| Crystal | System | Theory | Remark | Enthalpy at 298 K relative to the separated reactants [kJ/mol] |
|---|---|---|---|---|
| the reactant complex of the gas-phase abstraction SiH3N(CH3)2 + Cl → SiH2N(CH3)2 + HCl | doublet | ωB97M-V//ωB97X-D3(BJ) | not checked against measurements | -83.5 |
| reactant complex of the gas-phase reaction Hf(N(CH3)2)3Cp + HOSiH2OSiH2OH → Hf(OSiH2OSiH2OH)(N(CH3)2)3 + CpH | singlet; second reactant: a molecular model of a pair of neighbouring silanols; surface modeled: silica | PW6B95-D3(BJ)//ωB97X-D3(BJ) | not checked against measurements | -83.2 |
| product complex of the gas-phase ligand exchange Al(CH3CH(CH3)O)(CH3)2 + Zn(C2H5)2 → Al(C2H5)(CH3)2 + Zn(CH3CH(CH3)O)(C2H5) | singlet spin state | r2SCAN-D4//ωB97X-D3(BJ) | not checked against measurements | -92.6 |
| intermediate of the gas-phase abstraction RhCl3 + CH3 → RhCl2 + CH3Cl | doublet, with both the old and the new bonds | PW6B95-D3(BJ)//ωB97X-D3(BJ) | not checked against measurements; a ground state's spin is unsure | -195.1 |
| reactant complex (RC) for the ligand-exchange reaction Rh(CH2CHCH2)3 + Al(CH3)3 → Rh(CH2CHCH2)2(CH3) + Al(CH2CHCH2)(CH3)2 in the gas phase | singlet spin state | ωB97M-V//ωB97X-D3(BJ) | not checked against measurements | -38.8 |
| reactant complex (RC) for the ligand-exchange reaction Ir(CH2CHCH2)(CO)3 + Al(CH3)3 → Ir(CH3)(CO)3 + Al(CH2CHCH2)(CH3)2 in the gas phase | singlet spin state | ωB97M-V//ωB97X-D3(BJ) | not checked against measurements | -50.2 |
| reactant complex (RC) for the ligand-exchange reaction SiCl(CH3)3 + AlH3 → SiH(CH3)3 + AlH2Cl in the gas phase | singlet spin state | PBE0-D3(BJ)//ωB97X-D3(BJ) | not checked against measurements | -49.6 |
| intermediate in the gas-phase oxidative addition of SiH2Cl2 to Co(CO)3 to give CoH(SiHCl2)(CO)3 | doublet, with both the old and the new bonds, off the path | PBE0-D3(BJ)//ωB97X-D3(BJ) | not checked against measurements | -45.2 |
| intermediate minimum on the potential energy surface for the gas-phase ligand exchange TaCl5 + AlH3 → TaHCl4 + AlH2Cl | 2S+1 = 1, both reactant-side and product-side bonds present | ωB97M-V//ωB97X-D3(BJ) | not checked against measurements | -127.2 |
| the product complex of the gas-phase abstraction WF6 + H → WF5 + HF | doublet | r2SCAN-D4//ωB97X-D3(BJ) | not checked against measurements; strong spin-orbit coupling is left out | -71.5 |
| the reactant complex of the gas-phase oxidative addition Rh(acac) + H2O → RhH(acac)(OH) | triplet; acac: acetylacetonate | ωB97M-V//ωB97X-D3(BJ) | not checked against measurements; a ground state's spin is unsure | -62.6 |
| the reactant complex of the gas-phase oxidative addition RhCl(CO)2 + NH3 → RhH(NH2)Cl(CO)2 | singlet | ωB97M-V//ωB97X-D3(BJ) | not checked against measurements | -152.6 |
| reactant complex (RC) for the ligand-exchange reaction SiH(CH3)3 + AlH3 → SiH2(CH3)2 + AlH2(CH3) in the gas phase | singlet spin state | ωB97M-V//ωB97X-D3(BJ) | not checked against measurements | -39.7 |
| reactant complex (RC) for the ligand-exchange reaction WOF4 + Zn(C2H5)2 → WO(C2H5)F3 + Zn(C2H5)F in the gas phase | singlet spin state | PW6B95-D3(BJ)//ωB97X-D3(BJ) | not checked against measurements | -31.8 |
| the reactant complex of the gas-phase oxidative addition RhCl(CO)2 + Si2H6 → Rh(SiH3)2Cl(CO)2 | singlet | PW6B95-D3(BJ)//ωB97X-D3(BJ) | not checked against measurements | -89.9 |
| reactant complex of the gas-phase abstraction Ru(C2H5)Cp(CO)2 + H → Ru(CH3CH)Cp(CO)2 + H2 | doublet state | PW6B95-D3(BJ)//ωB97X-D3(BJ) | not checked against measurements | -1.0 |